Within RPBE//rev-vdW-DF2, the reaction CH2CHC* → CHCHC* + H* on Si-terminated NiSi2(111) is found to have an E_a from the adsorbed reactant of 1.48 eV.
An In atom (bonded to 5 O; 2.98 Å from the defect) at interstitial H (charge +1; as a hydroxyl; nearest metals In at 2.7 Å, Ga at 2.7 Å, In at 2.7 Å, In at 2.8 Å and In at 2.9 Å) in amorphous In-Ga-Zn oxide (In:Ga:Zn = 4:1:1) was studied in DFT (r2SCAN) (remark: such values missed their lab check, which had only other elements; a learned potential made the glass), where its quadrupole coupling constant C_Q of ¹¹⁵In equals -288 MHz and its asymmetry parameter η of the electric field gradient tensor equals 0.73.
Within r2SCAN+rVV10, the reaction AsH3(g) → AsH2* + H* (dissociative adsorption) at the two atoms of one dimer (bare Si and bare Si) on clean Si(001)-2×1, with one Ga atom in the nearest like top site that isn't bonded to the site (2.36 nm² cell) (remark: this method missed its lab check on barriers) is found to have an E_a from the adsorbed state of 0.54 eV, a transition-state energy relative to the separated reactants of -0.34 eV and a reverse activation energy of 2.17 eV.
Reacted H2S (split into SH (on Ta) and H (on Ta)) on clean c-TaN(100) with a distorted structure (coverage 0.65 per nm²) was studied in r2SCAN on r2SCAN+rVV10 geometries (remark: the thin slab distorts; the surface is metastable, as it has a lower form; other products may be lower), where its work function after adsorption equals 3.66 eV.
Within optB88-vdW//r2SCAN+rVV10, bis(cyclopentadienyl)dimethylhafnium adsorbed on a full inhibitor layer of acetic acid (bound by AcOH → C2H3O2* + ½ H2; 7.4 per nm²), less one molecule per cell, on bare (110) face of tungsten (1.48 nm² cell) (remark: not checked against measurements) is found to have an adsorption energy for molecular (undissociated) adsorption, negative if favorable of -0.61 eV.
Within ωB97M-V//r2SCAN+rVV10, an inhibitor layer of butylphosphonic acid (bound by BuPO3H2 + OH* → PC4H10O3* + H2O) on OH-terminated amorphous Al₂O₃ (7.2 OH nm⁻²) (1.11 nm² cell) (remark: r2SCAN+rVV10 missed its lab check on layers' densities and losses; one patch of a glass that a learned potential made; the slab has a lower form) is found to have a ΔE_rxn per added molecule, 0 → 0.9 nm⁻² of -1.86 eV, a ΔE_rxn per added molecule, 0.9 → 1.8 nm⁻² of -1.54 eV, a ΔE_rxn per added molecule, 1.8 → 2.7 nm⁻² of -1.39 eV, a ΔE_rxn per added molecule, 2.7 → 3.6 nm⁻² of -0.87 eV, a ΔE_rxn per added molecule, 3.6 → 4.5 nm⁻² of -0.75 eV and a ΔE_rxn per added molecule, 4.5 → 5.4 nm⁻² of -1.50 eV.
Within transition-state theory on r2SCAN+rVV10, the reaction O-H* + HfCl4 → O-HfCl3* + HCl at a full inhibitor layer of butyl(dimethylamino)dimethylsilane (bound by SiMe2(nBu)(NMe2) + H* → SiC6H15* + C2H7N; 2.1 per nm²) on OH-terminated amorphous SiO₂ (4.1 OH nm⁻²) (1.45 nm² cell, gas at 10 Pa) (remark: not checked against measurements; an unconfirmed saddle; one patch of a glass that a learned potential made; the separated products may be too high; the slab has a lower form; with estimated vibrations) is found to have a log₁₀ of the net reaction rate per surface site (s⁻¹) at 150 °C, side reactions ignored of -0.7, a log₁₀ of the net reaction rate per surface site (s⁻¹) at 250 °C, side reactions ignored of -0.6 and a log₁₀ of the net reaction rate per surface site (s⁻¹) at 350 °C, side reactions ignored of -0.5.
Within ωB97M-V/SMD//B3LYP-D4, the aqueous cleavage of the In-O bond of In(OH)2(H2O)-OIn(OH)2(H2O) (a cluster model of In2O3) by HO2⁻ (keeping its O-O bond) (3 further explicit waters, etchant at 1 mol/L, a path on which the metal first binds the new group) (remark: this method missed its lab check; no saddle was found, so a constrained structure stands in for it; includes the metal's uptake of water; the metal may hold too few waters; forms with a further bridge, which can be much lower, were left out) is found to have an electronic energy of the first saddle point (In–O bond formation) measured from the separated reactants of -126.9 kJ mol⁻¹.
Within LAK on r2SCAN geometries, an O atom (bonded to 3 In; 3.52 Å from the defect) at an O vacancy (charge +2; the missing O was bonded to 3 In; nearest metals In at 2.1 Å, In at 2.1 Å, In at 2.3 Å, In at 3.5 Å and In at 3.6 Å) in amorphous In₂O₃ (a-In₂O₃) (remark: such values missed their lab check; a learned potential made the glass; includes a lasting rearrangement of the glass) is found to have a ¹⁷O NMR quadrupolar coupling parameter C_Q of 4.19 MHz.
Within transition-state theory on r2SCAN+rVV10 (no better than guessing on published processes), the initial uptake of bis(ethylbenzene)molybdenum after the inhibitor 3-hexyne (100 Pa; a layer with a one-molecule gap in each cell wherever it stays) on bare Mo(110) versus amorphous Si₃N₄ with 4.3 NH₂ and 4.3 NH per nm² (precursor at 10 Pa) (remark: this method missed its lab check on sticking probabilities; first steps on ideal surfaces, not a film's selectivity; one patch of a glass that a learned potential made; the slab has a lower form; this approach missed its lab check on selectivity; uptake on Mo(110) is rough; uptake on Si3N4 is rough) is found to have a log10(R_Mo(110)/R_Si₃N₄) for uptake at 150 °C of 15.6, a log10(R_Mo(110)/R_Si₃N₄) for uptake at 250 °C of 12.8 and a log10(R_Mo(110)/R_Si₃N₄) for uptake at 350 °C of 10.9.
Within scalar-relativistic r2SCAN, the xenon–lutetium neutral-atom pair in isolation (lowest electronic state found, classical scattering by the repulsive part of the potential, Lu striking Xe at rest, by laboratory energy) (remark: not checked against measurements) is found to have a S_n(E = 233 eV) of 683 eV Å², a S_n(E = 700 eV) of 1280 eV Å², a S_n(E = 2333 eV) of 2380 eV Å² and a S_n(E = 6998 eV) of 4010 eV Å².
an isolated slab with 5 metal-atom layers built from bulk non-polar Pbcn HfO₂ in the (111) orientation (indexed on a 4.9 × 5.7 × 5.2 Å cell, with 2 × (O replaced by 2 F) on each face per 48 Å² cell) was studied in r2SCAN+rVV10 (remark: not checked against measurements), where its average bond length of 3-fold coordinated surface O equals 2.09 Å and its average q_Bader of surface O bound to 3 cations equals -1.33 e.
Within LAK ΔSCF on r2SCAN geometries, an O atom (neighbours Zn at 2.04 Å (which has 4 O), Zn at 2.05 Å (4 O), Zn at 2.13 Å (4 O), In at 2.16 Å (5 O); 3.33 Å from the defect) at an O vacancy holding one H (charge +1; as H on metal; the missing O was bonded to 2 Ga and 1 Zn; nearest metals Ga at 1.9 Å, Zn at 2.7 Å, Ga at 3.1 Å, Zn at 3.2 Å and Ga at 3.3 Å) in low-density a-InGaZnO₄ (ρ = 5.24 g/cm³) (remark: not checked against measurements; a learned potential made the glass; without the cell's charged background, about 0.2 eV higher per unit of positive charge) is found to have a ΔE_B(O 1s) with respect to the pristine-film O average of 0.32 eV.
SiHCl₃(ads) → SiCl₃(ads) + H(ads) on the Mo(111) surface was studied in r2SCAN+rVV10//rev-vdW-DF2 (remark: not checked against measurements), where its energy of reaction with all species adsorbed separately equals -2.68 eV.
Within PBEsol + Boltzmann transport, fcc Rh(100) with an O coverage of 14.7 atoms/nm², randomly deposited and annealed (mean of 2 samples, 116 Å² surface cell) (remark: the same calculation in r2SCAN missed its lab check) is found to have a 1 − p, with p the Fuchs specularity parameter (0 for specular reflection) of 0.599 and a slope of film resistivity versus inverse thickness per surface, thick-film limit of 4.02 μΩ cm nm.
Within r2SCAN+rVV10, the etch step (*Si)2(*SiCl)SiCl + NH3(g) → (*Si)2(*SiCl)Si(NH2) + HCl(g) (NH3 replacing Cl) on (100) silicon with a 2×1 dimer reconstruction and every dimer atom singly Cl-terminated (1.18 nm² cell) (remark: the saddle covers only a later part of the step) is found to have a Si-N distance at the transition state (a bond that the reaction forms) of 1.77 Å, a Cl-H distance at the transition state (a bond that the reaction forms) of 1.38 Å, a scissile N–H bond length in the transition structure of 1.56 Å and a scissile Si–Cl bond length in the transition structure of 4.00 Å.
The etch step (*Ge)(*Si)Si(OH)2 + H2O(g) → (*Ge)Si(OH)3 + *SiH (H2O breaking the Si-Si back bond; once the site has reacted with 1 H2O) on H-terminated Si₀.₅Ge₀.₅(100)-(2×1) with one H per dimer atom (at the Si that starts bonded to O at 1.64, O at 1.65, Si at 2.36 and Ge at 2.41 Å, whose 2.36 Å bond breaks, 1.22 nm² cell) was studied in r2SCAN+rVV10 (remark: one random arrangement of the alloy), where its Si-O distance at the transition state (a bond that the reaction forms) equals 1.81 Å, its Si-H distance at the transition state (a bond that the reaction forms) equals 2.31 Å, its scissile O–H bond length in the transition structure equals 0.99 Å and its scissile Si–Si bond length in the transition-state geometry equals 3.18 Å.
ZrCp(NMe2)3 adsorbed on a free sheet of graphene (coverage 0.77 per nm², intact) was studied in r2SCAN+rVV10 (remark: not checked against measurements), where its adsorption energy, defined as E(adsorbate/surface) − E(surface) − E(free adsorbate) equals -0.71 eV.
the gas-phase reaction BMe3(OMe2) → BMe3 + Me2O was studied in PBE0-D3(BJ), where its B-L bond length in the reactant (L = leaving ligand, bound through O) equals 1.829 Å, its Σ(Wiberg-Mayer bond orders) to the leaving ligand equals 0.42, its relaxed force constant of the bond that breaks equals 29 N/m, its Bader charge of the leaving ligand in the reactant equals 0.05 e and its electronic dissociation energy to unrelaxed fragments equals 73 kJ mol⁻¹.
the Σ5 (310) symmetric tilt grain boundary about the [001] axis in L12 Al₃Sc, with Mn substituting for Sc (1.89 solute atoms per nm²) was studied in LDA + Landauer transport (remark: the same calculation in r2SCAN missed its lab check on pure metals' clean boundaries; what a magnetic solute adds depends strongly on the functional; may not be converged), where its spin-up channel area-specific resistance equals 4.31 fΩ m² and its spin-down areal resistance equals 3.99 fΩ m².
Zr(cyclo[C(CH2)CHCHCHCH]) adsorbed on Si-terminated ZrSi2(021) (axes c < a < b) was studied in rev-vdW-DF2, where its minimum bond length from adsorbed-species zirconium to surface silicon equals 2.67 Å, its shortest Zr_ads–Zr_surf distance equals 3.12 Å, its minimum bond length from adsorbed-species carbon to surface silicon equals 1.95 Å, its r_max(Zr–C), adsorbate-internal bonds equals 2.56 Å and its maximum C-C bond length within the adsorbate equals 1.50 Å.
the reaction CH3C(C)O* → CH3CO* + C* on Co(0001) was studied in rev-vdW-DF2 (remark: not checked against measurements), where its energy of reaction with all species adsorbed separately equals 0.34 eV.
SiGe (space group F-43m) doped with Ga to 1.5×10²¹ cm⁻³ (6.25% substitution of Ge) (ordered alloy, periodic array of neutral dopants, at the undoped r2SCAN lattice, no spin-orbit coupling) was studied in HSE06 on r2SCAN geometries (remark: not checked against measurements), where its hole Fermi energy measured down from the top of the valence band equals 0.427 eV and its conduction band edge energy measured from the Fermi level equals 1.422 eV.
Within DFT (r2SCAN), a Zn atom (neighbours O at 1.90, 1.91 and 1.95 Å; H at 1.69 Å; nearest metal Zn at 2.96 Å; 1.69 Å from the defect) at an O vacancy holding one H (charge +1; as H on metal; the missing O was bonded to 2 In and 2 Zn; nearest metals Zn at 1.9 Å, In at 2.0 Å, In at 2.2 Å, Zn at 2.4 Å and Zn at 3.0 Å) in In-Ga-Zn oxide (amorphous, 5:1:6 metal atomic ratio) (remark: not checked against measurements; a learned potential made the glass; without the cell's charged background, about 0.2 eV higher per unit of positive charge; with the core hole its sign may differ) is found to have an initial-state Zn 1s binding energy relative to the average for zinc in the defect-free film of 0.87 eV and a change in the atom's initial-state Zn 1s binding energy on introducing the defect of 0.86 eV.
An ordered alloy with In substituting for 1 of 4 Ga atoms in gallium nitride in No. 186 (wurtzite structure, neutral Ga3InN4 cell of symmetry P3m1, In fills whole (0001) planes, in tension along [0001], other stresses relaxed) was studied in DFT (r2SCAN), where its ε_trans along [21̄1̄0] at ε_axial = +1% equals -0.2 %, its ε_trans along [21̄1̄0] at ε_axial = +2.5% equals -0.5 %, its ε_trans along [21̄1̄0] at ε_axial = +5% equals -0.9 %, its ε_trans along [21̄1̄0] at ε_axial = +7.5% equals -1.2 %, its ε_trans along [21̄1̄0] at ε_axial = +10% equals -1.5 % and its ε_trans along [21̄1̄0] at ε_axial = +12.5% equals -1.6 %.
Within HSE06 + Boltzmann transport with a constant mean free path, B₄Rh₈Zn₅ in No. 65 (r2SCAN structure, axes c < a < b) (remark: the same calculation in r2SCAN missed its lab check; so anisotropic that a polycrystal's value can lie far from the mean) is found to have an apparent charge-carrier density from the modulus of the mean Hall constant at 295 K of 4.06 ×10²² cm⁻³ and a carrier Hall mobility normalised to a mean free path of 1 nm at 295 K of 0.845 cm² V⁻¹ s⁻¹.
Within HSE06 on r2SCAN geometries, an La atom dissolved interstitially in amorphous SiO₂ (charge +1, mean over cells) (remark: the same calculation in r2SCAN missed its lab check; a learned potential made the glass; a lower path may be missing; an electronic state is unsure; a saddle is unconfirmed) is found to have an E_m for migration 10 Å away from the lowest-energy site of 2.94 eV.
the C-doped Σ19(331)[11̄0] symmetric tilt GB of fcc Cu (one solute atom per 1.11 nm²) was studied in DFT (r2SCAN) (remark: not checked against measurements), where its surface segregation energy from an interstitial site in bulk Cu, solute at its most stable site on either fracture surface (negative if bound) equals -0.63 eV.
three-step thermal ALD of Al₃Ti with TiF₄, AlI₃ and H₂ pulses, in that order, on Al-terminated Al₃Ti(110) (doses: 10 Pa for 2 s then 100 Pa for 10 s then 100 Pa for 10 s, with 5 s purges) was studied in a mean-field microkinetic model on optB88-vdW//rev-vdW-DF2 (worse than guessing on published processes) (remark: this model missed its lab check; etching; that may be false, as this functional puts deposition too far uphill; the amount may depend on the film's assumed reach; the outcome rests on a by-product's vapour pressure, which is very unsure), where its net GPC (Al, 300 °C) equals -7.0 atoms/nm², its net GPC (Ti, 300 °C) equals -2.3 atoms/nm², its net GPC (Al, 400 °C) equals -11 atoms/nm² and its net GPC (Ti, 400 °C) equals -3.8 atoms/nm².
Within CCSD(T)//ωB97X-D3(BJ), the electron-induced dipolar dissociation of gaseous ZrHCl₂ into H⁻ and ZrCl₂⁺ (remark: not checked against measurements) is found to have a thermodynamic energy threshold E_thr at 0 K of 9.65 eV.
Within ωB97X-D3(BJ), the reactant complex of the gas-phase ligand exchange Al(CH3CH(CH3)O)(CH3)2 + SiH3N(CH3)2 → Al(N(CH3)2)(CH3)2 + SiH3OCH(CH3)2 (singlet) is found to have a relative entropy at 298 K and 1 bar (vs. separated reactants) of -222.3 J/(mol K) and a net Hirshfeld charge on the first reactant moiety of -0.06 e.
the electron-induced loss of a singly charged chlorine cation from gas-phase AlClBr₂ leaving neutral AlBr₂ and 2 free electrons was studied in B2GP-PLYP-D3(BJ)//ωB97X-D3(BJ) (remark: not checked against measurements), where its thermodynamic energy threshold E_thr at 0 K equals 17.70 eV.